Simulation summary

Crystal; Symmetry; System; Method; Remark; Result
CrIr8; I4/mmm, no. 139; -; PBEsol+DMFT; -; "largest lasting moment of a d shell in the paramagnet 0.344 μB; largest instantaneous moment of a d shell 2.061 μB; mass enhancement of the quasiparticles 1.065"
Cd6ZnS2Se5; R3m, no. 160; V_Cd[0] (site 1 of 6), 42-atom cell; DFT (r2SCAN); -; "mean outward shift of the defect site's first shell of neighbours -0.231 Å; largest shift of a host atom 0.258 Å"
Sc3Sn3Si2; P-62m; -; OFR2; doubtful: it includes the strain energy of another functional's geometry; formation energy -0.46 eV/atom
GaAl3N2SbAs; Cm; -; DFT (r2SCAN); -; calculated band gap 0.00 eV
Mn3FeCo4; P4/mmm, no. 123; Mn_Fe[0], 32-atom cell; DFT (r2SCAN); -; "mean outward shift of the defect site's first shell of neighbours 0.022 Å; largest shift of a host atom 0.022 Å"
Mo2C; P-31m, no. 162; Ag_Mo, 1 in 18; DFT (r2SCAN); -; density of states within about 0.4 eV of the Fermi level 0.555 states/eV per atom
SrPdAgAs2; P4/nmm, no. 129; (100) slab, 6.6 Å film; hybrid DFT (HSE06); -; calculated band gap 0.00 eV
ordered Hf0.5Zr0.5Zn2; F-43m, no. 216; Al_Zn, 1 in 16; hybrid DFT (HSE06); -; substitution energy -0.67 eV